{"formula": "TaH2(NH3)Cp2 adsorbed on N-terminated ε-TaN(10-11)", "xc": "rev-vdW-DF2", "maximum Ta–H bond distance in the adsorbate [angstrom]": 2.02, "Ta–N bond distance in the adsorbate [angstrom]": 2.33}